{"compound": "+2% strained Rh(111) at 100 Pa and 160 °C", "method": "VASP (RPBE)", "lowest energy of exchange with the subsurface layer [eV]": 0.00, "E_act for O + H [eV]": 1.27, "OH + H activation energy (Ea) [eV]": 0.96, "base-10 logarithm of the cleaning time in seconds": 1.37}
{"compound": "Pt overlayer on Co/Ru(0001) held at 200 °C", "method": "VASP (RPBE)", "lowest energy of exchange with the subsurface layer [eV]": 0.45, "adsorbate–substrate stretch frequency of on-top CO [cm^-1]": 429, "C–O stretching wavenumber of CO adsorbed at a top site [cm^-1]": 2065, "T_desorption [K]": 169, "CO coverage θ [ML]": 0.00}